Crystal	Space group	Case	Method	Result	measured
cesium lithium zirconium fluoride CsLiZrF6	P312	-1.5% biaxial strain in the (0001) plane	PET-MAD-S 1.6 (machine-learned potential)	volume 18 Å³ per atom	-
zirconium titanium vanadium sulfide ZrTiVS6	Cm	on the lattice of ZrTiVSe6	rVV10	calculated band gap 0.0 eV	-
Ga2B2P3Sb	R3m	on the lattice of Al2B2P3Sb	r2SCAN	mean distance to the nearest neighbour 2.127 Å; mean distance from the Ga site to its first shell of neighbours 2.308 Å	-
intermetallic Ti6PdPt	Pm-3	-	revTPSS	density of states within about 0.2 eV of the Fermi level 1.262 states/eV per atom	-
intermetallic Ba2AgPd3Al4	P-4m2	-	r2SCAN	density of states within about 0.2 eV of the Fermi level 0.585 states/eV per atom	-
cesium potassium hafnium selenide Cs2K2HfSe4	C222	-	HSE06	calculated smallest direct gap 3.169 eV	-
ordered Cs2Se0.25S0.25Te0.5	P2/m	on the lattice of Rb8SeSTe2	r²SCAN+rVV10	mean electron effective mass 0.33 electron masses	-
Cu2MgSiSSe3	Cm	Cm order with 67% unlike pairs	evGW0@r²SCAN	calculated band gap 2.0 eV	-
NiScNO	Pmmm	-	PBEsol	formation energy -1.5 eV per atom	-
ThSi2-type YSi2	I41/amd	-	WC	calculated band gap 0.0 eV	YSi2 (phase not stated): band gap 0 eV (metallic, no gap)
C6H11NO2	Pna21	-	M06-SX	calculated smallest direct gap 6.976 eV	-
Ir2Co8Ni	C2/m	-	r2SCAN	volume 12 Å³ per atom	-
mercury zinc telluride Hg2ZnTe3	P-3m1	-	LAK	density of states within about 0.2 eV of the Fermi level 0.607 states/eV per atom	-
CrB2	R-3m	+2.4% biaxial strain in the (10-10) plane	PBEsol	density of states within about 0.2 eV of the Fermi level 0.431 states/eV per atom; energy relative to the unstrained cell 18.73 meV/atom; mean in-plane stress, positive in tension 15.63 GPa	-
TlBa2SbO6	Fm-3m	-1.5% biaxial strain in the (001) plane	mBJ	calculated smallest direct gap 1.193 eV	-
ordered Ge0.4Si0.6	Imma	+1% biaxial strain in the (010) plane	GFN1-xTB (tight binding)	calculated band gap 0.0 eV	-